First-principles data

| Compound | Symmetry | System | Functional | CIELAB b* | CIELAB chroma C*ab | Solar absorptance of a flat surface [%] | Light transmittance τv of a layer of thickness 10 nm under daylight illumination [%] | Energy width of the hyperbolic regime [eV] | Reflectivity difference ΔR between polarisations at λ = 633 nm [points] |
|---|---|---|---|---|---|---|---|---|---|
| Y3PtTeI2 | #160 | wavelength: 633, thickness: 10 | r²SCAN | -12 | 21 | 61 | 78 | 0.00 | 9 |